Computed values

Compound, Space group, Theory, Remark, Result
Nb2V2B3, C2/m, DFT (PBEsol), -, θ_D^el 632.2 K
Mn2GeAl, P4/mmm, RPA@PBEsol, doubtful: it includes the strain energy of another functional's geometry, formation energy -0.1 eV/atom